With BEEF-vdW on rescaled rev-vdW-DF2 geometries, we obtain for inward hopping of C at the Al termination of NiAl(100) (1.5 C/nm², most stable site at depth ≤ 2.15 Å → most stable site at 2.15–4.3 Å depth) (remark: not checked against measurements; a host atom moved far off its site; metastable, as a structure with a displaced host atom lies lower; not the effective barrier, as the route passes a lower minimum that would trap the atom) an energy of the saddle point relative to the starting site (without zero-point energy) of 0.74 eV. With rev-vdW-DF2, we obtain for out-diffusion of Cl toward the Si/Ti-terminated C54 TiSi2(131) surface (axes a < b < c, 1.4 Cl atoms/nm², from its most stable site 2.15 to 4.3 Å deep to that on the surface) (remark: not checked against measurements; a host atom moved far off its site; metastable, as a structure with a displaced host atom lies over 1 eV lower; the saddle leads to a state with a displaced host atom; not the effective barrier, as the route passes a lower minimum that would trap the atom) an energy of the saddle point relative to the starting site (without zero-point energy) of 0.05 eV. With BEEF-vdW on rescaled rev-vdW-DF2 geometries, we obtain for O diffusion into the Ir(111) surface (O coverage 5.2 nm⁻² (3 per cell), least strongly bound atom, lowest-energy subsurface site at depth ≤ 2.15 Å → lowest-energy site at depth 2.15–4.3 Å, others stay on the surface) (remark: not checked against measurements; not the effective barrier, as the route passes a lower minimum that would trap the atom) an energy of the saddle point relative to the starting site (without zero-point energy) of 2.71 eV. Calculations on outward diffusion of H at the Al-terminated θ-CuAl2(001) surface (the most weakly bound atom of an adsorbed layer of 9.6 H atoms/nm² (7 per cell), with the others left on the surface, from its most stable site 2.15 to 5 Å deep to that up to 2.15 Å deep) with r2SCAN+rVV10 on rescaled rev-vdW-DF2 geometries (remark: not checked against measurements; a lower minimum on the inner side makes the barrier from there higher; the saddle leads to a state with another adatom moved; not the effective barrier, as the route passes a lower minimum that would trap the atom) yield an energy of the saddle point relative to the starting site (without zero-point energy) of 0.39 eV. Calculations on O in-diffusion at Co/Si-terminated CoSi(100) (O coverage 10.3 nm⁻² (8 per cell), least strongly bound atom, lowest-energy subsurface site at depth ≤ 2.15 Å → lowest-energy site at depth 2.15–4.3 Å, others stay on the surface) with r2SCAN+rVV10 on rescaled rev-vdW-DF2 geometries (remark: not checked against measurements; the slab may have a lower magnetic state; not the effective barrier, as the route passes a lower minimum that would trap the atom) yield an energy of the saddle point relative to the starting site (without zero-point energy) of 2.73 eV. Calculations on outward diffusion of O at the Mo/Si-terminated tetragonal MoSi2(110) surface (O adlayer at 5.6 at./nm² (3 at./cell), only the most weakly held atom starting below the surface, from its energetically preferred site within a depth of 2.15 Å to its preferred surface site) with RPBE on rescaled rev-vdW-DF2 geometries (remark: not checked against measurements; metastable, as a structure with another adatom moved lies lower; a lower minimum on the inner side makes the barrier from there higher; the saddle leads to a state with another adatom moved; not the effective barrier, as the route passes a lower minimum that would trap the atom) yield an energy of the saddle point relative to the starting site (without zero-point energy) of 0.18 eV. Calculations on out-diffusion of fluorine at the stepped (211) surface of rhodium (most weakly bound atom of a 5.6 atoms/nm² F adlayer (4 per cell), the rest remaining adsorbed, from its most stable site at a depth of 2.15–4.3 Å to its most stable subsurface site within 2.15 Å of the surface) with RPBE on rescaled rev-vdW-DF2 geometries (remark: not checked against measurements; the saddle leads to a state with a displaced host atom; not the effective barrier, as the route passes a lower minimum that would trap the atom) yield an energy of the saddle point relative to the starting site (without zero-point energy) of 0.22 eV. Calculations on P diffusion toward the bulk at the tetragonal WSi2(112) surface with Si termination (1.2 P/nm², most stable site at depth ≤ 2.15 Å → most stable site at 2.15–4.3 Å depth) with rev-vdW-DF2 (remark: not checked against measurements; a host atom moved far off its site; metastable, as a structure with a displaced host atom lies over 1 eV lower; the saddle leads to a state with a displaced host atom; not the effective barrier, as the route passes a lower minimum that would trap the atom) yield an energy of the saddle point relative to the starting site (without zero-point energy) of 1.99 eV. With BEEF-vdW on rescaled rev-vdW-DF2 geometries, we obtain for inward hopping of F at the Sc termination of ScSi(010) (axes c < a < b, the most weakly bound atom of an adsorbed layer of 5.2 F atoms/nm² (3 per cell), with the others left on the surface, from its most stable site up to 2.15 Å deep to that 2.15 to 4.3 Å deep) (remark: not checked against measurements; not the effective barrier, as the route passes a lower minimum that would trap the atom) an energy of the saddle point relative to the starting site (without zero-point energy) of 0.13 eV.